Simulation summary

1. amorphous In-Ga oxide (In:Ga = 1:2), In atom (bonded to 5 O; to 6 O without the defect; 2.06 Å from the defect) at an O vacancy (charge +2; the missing O was bonded to 1 In and 2 Ga; nearest metals Ga at 1.8 Å, In at 2.1 Å, Ga at 2.6 Å, Ga at 3.2 Å and In at 3.3 Å): LAK on r²SCAN geometries (remark: such values missed their lab check, which had only other elements; a learned potential made the glass; includes a lasting rearrangement of the glass) ¹¹⁵In C_Q -264 MHz